Simulation summary

| crystal | case | method | remark | Ir 4f7/2 core-level binding energy relative to E_F (calibrated against one experimental peak) [eV] | ΔE_B(Ir 4f7/2) relative to the substrate line [eV] |
|---|---|---|---|---|---|
| pristine Ir(111) | surface Ir atom (bonded to 9 Ir, and to O of the adsorbate; 0.1 Å above the adsorbate-free surface's top heavy atom) beside reacted MoOCl4 (split into Cl3MoO (on Ir) and Cl (on Ir)), coverage 0.98 per nm² | PBEsol ΔSCF on r2SCAN+rVV10 geometries | its lab check passed, but had no case like this; other products may be lower | 60.75 | -0.06 |